[PET-OMat-S+D3(BJ) (machine-learned potential)] C3H9In (P4_2/n): lowest optical-branch frequency at the BZ center (negative for an imaginary mode) = 28.62 cm^-1
[PET-OMat-S (machine-learned potential)] Al2Si2O7 (Fd-3m): lowest optical-branch frequency at the BZ center (negative for an imaginary mode) = -191.2 cm^-1
[MACE-MPA-0 (machine-learned potential)] Cu2Fe3Rh2Ir (Fmmm): lowest optical-branch frequency at the BZ center (negative for an imaginary mode) = 57.76 cm^-1
[rVV10] C4H5AsO4S (P-1): lowest optical-branch frequency at the BZ center (negative for an imaginary mode) = 34.61 cm^-1
[PET-OMat-S (machine-learned potential)] NbBaB4 (P6/mmm): lowest optical-branch frequency at the BZ center (negative for an imaginary mode) = 109.3 cm^-1
[SevenNet-l3i5 (machine-learned potential)] Al4Rh3 (R-3m): lowest optical-branch frequency at the BZ center (negative for an imaginary mode) = 95.45 cm^-1
[DFT-HSE06] GaCoPdHf (F-43m): lowest optical-branch frequency at the BZ center (negative for an imaginary mode) = 158.7 cm^-1
[DFT (LDA)] NaCl, +2.25% equibiaxial strain in (110): lowest optical-branch frequency at the BZ center (negative for an imaginary mode) = 156.2 cm^-1, average ε_∞ = 2.647, mean long-wavelength refractive index = 1.627; vs experimental value: unstrained NaCl (NaCl structure, Fm-3m): electronic permittivity 2.25 (square of refractive index); unstrained NaCl (rocksalt, Fm-3m): refractive index 1.544 (white light)
[DFT-PBEsol] Mn2Hf2N (Cmmm): lowest optical-branch frequency at the BZ center (negative for an imaginary mode) = 95.00 cm^-1
[DFT-PBEsol] MgCdMn2Te4 (R3m) (remark: not the ground state): lowest optical-branch frequency at the BZ center (negative for an imaginary mode) = 23.57 cm^-1
[SevenNet-l3i5 (machine-learned potential)] BiSr2TlO5 (Immm): lowest optical-branch frequency at the BZ center (negative for an imaginary mode) = -43.56 cm^-1
[DFT-PBEsol] ZrNbRu2Co2 (Imm2): lowest optical-branch frequency at the BZ center (negative for an imaginary mode) = -78.01 cm^-1
[PET-MAD-S 1.6 (machine-learned potential)] Y4AsN2Se (P2/m): lowest optical-branch frequency at the BZ center (negative for an imaginary mode) = 118.2 cm^-1
[optPBE-vdW] HgF (I4/mmm), at 1 GPa: lowest optical-branch frequency at the BZ center (negative for an imaginary mode) = 42.05 cm^-1
[PET-MAD-S 1.6+D3(BJ) (machine-learned potential)] Bi6Se4S2Te3 (C2/m): lowest optical-branch frequency at the BZ center (negative for an imaginary mode) = 42.51 cm^-1
[DFT-PBEsol] CuIr3Ti2Si4 (P-4m2): lowest optical-branch frequency at the BZ center (negative for an imaginary mode) = 54.10 cm^-1